DFT results

* amorphous InGaZnO4 (cooled at 270 K/ps), O atom (bonded to 1 In, 2 Ga and 2 Zn; 3.69 Å from the defect) at an O vacancy (charge +2; the missing O was bonded to 1 In and 2 Zn; nearest metals Zn at 1.9 Å, Zn at 2.3 Å, In at 2.4 Å, Zn at 3.3 Å and In at 3.3 Å): DFT (r2SCAN) (remark: not checked against measurements; a learned potential made the glass; without the cell's charged background, about 0.2 eV higher per unit of positive charge; with the core hole its sign may differ) initial-state O 1s core-level shift (CLS) from the mean O binding energy in the defect-free film 0.73 eV, initial-state chemical shift of the O 1s XPS binding energy from the same atom's defect-free value 0.16 eV